DFT results

Calculations on the reaction N-H* + Ru(EtCp)(NC4H4) → N-Ru(EtCp)* + pyrrole (Ru(EtCp)(NC4H4) = (ethylcyclopentadienyl)(pyrrolyl)ruthenium) at a full inhibitor layer of acetylacetone (enol) (bound by Hacac + NH2* → C5H7O2* + NH3; 3.4 per nm²), less one molecule per cell, on amorphous Si₃N₄ with 4.3×10¹⁴ cm⁻² NH₂ and 4.3×10¹⁴ cm⁻² NH (1.16 nm² surface unit cell) with ωB97M-V//r2SCAN+rVV10 (remark: not checked against measurements; its edge-sharing tetrahedra may be unusually reactive; one patch of a glass that a learned potential made; the slab has a lower form) yield an apparent activation energy relative to the separated reactants of 1.82 eV, a transition-state energy relative to the adsorbed state of 2.83 eV, a shift of the transition-state energy by the inhibitor, inhibited less uninhibited surface, each at its best site of 1.33 eV, a reaction energy before product desorption, relative to the separated reactants of 1.28 eV and an overall energy change of reaction from isolated reactants to isolated products of 2.09 eV.

Calculations on the reaction O-H* + HfCp(NMe2)3 → O-Hf(C5H5)(NMe2)2* + HNMe2 (HfCp(NMe2)3 = (cyclopentadienyl)tris(dimethylamido)hafnium) at a full inhibitor layer of ethanethiol (bound by EtSH + OH* → C2H5S* + H2O; 3.3 per nm²), less one molecule per cell, on amorphous HfO₂ surface bearing 6.7 OH groups per nm² (1.19 nm² surface unit cell) with rev-vdW-DF2//r2SCAN+rVV10 (remark: not checked against measurements; a lower path may exist; one patch of a glass that a learned potential made) yield an apparent activation energy relative to the separated reactants of 0.42 eV, a transition-state energy relative to the adsorbed state of 1.49 eV and a shift of the transition-state energy by the inhibitor, inhibited less uninhibited surface, each at its best site of 1.82 eV.